Task: estimate the HSE06 ΔSCF on r²SCAN+rVV10 geometries result for a surface Si atom (bonded to F and 2 Si, and to F of the adsorbate; 1.4 Å below the adsorbate-free surface's top heavy atom; one of 2 alike) beside reacted F2 (split into 2 × F (on Si)) on F/Si(100)-(2×1) (1 ML, one F per dimer atom) (coverage 0.85 per nm²) (remark: other products may be lower).
Answer: Si 2p3/2 binding energy (referenced to the vacuum level of the adsorbate-free surface, calibrated to one measured line) 107.91 eV and binding energy offset of the silicon 2p3/2 photoemission peak from the substrate's own peak 2.19 eV

Task: estimate the PBEsol ΔSCF on r²SCAN+rVV10 geometries result for a Si atom (in H7NSi3; bonded to 2 H and N, and to Ni of the surface) of reacted trisilylamine (split into H7NSi3 (on Ni and Si), H (on Si) and H (on Ni)) on bare NiSi(010), in the setting Pnma, whose b is the shortest axis (coverage 0.89 per nm²) (remark: its lab check passed, but had no case like this; the thin slab distorts; the surface is metastable, as it has a lower form; other products may be lower).
Answer: E_B(Si 2p3/2) (E_F = 0, calibrated to one experimental line) 100.37 eV and binding energy offset of the silicon 2p3/2 photoemission peak from the substrate's own peak 0.60 eV